Compound; Space group; Case; Functional; Frequency below which heat is carried in 100 nm grains (50%) [cm-1]; Frequency below which heat is carried in 100 nm grains (90%) [cm-1]
Li2SiO3; Cmc21; at 600 K; r2SCAN meta-GGA; 122; 416
chromium nitride; P63/mmc, no. 194; T = 600 K; r2SCAN meta-GGA; 192; 357
Sr3AsP; P21/c, no. 14; T = 600 K; r2SCAN+rVV10; 39; 132
SrLaCuS3; Pnma, no. 62; T = 600 K; r2SCAN meta-GGA; 52; 105
MnGaCr4S8; F-43m, no. 216; T = 600 K; r2SCAN meta-GGA; 71; 183
ordered BaHf0.75Ti0.25O3; Amm2, no. 38; T = 600 K; r2SCAN meta-GGA; 117; 335
SnVS3; Pnma, no. 62; T = 300 K; r2SCAN+rVV10; 56; 140
Sr2LaTaN4; Pmn21, no. 31; T = 300 K; r2SCAN meta-GGA; 64; 142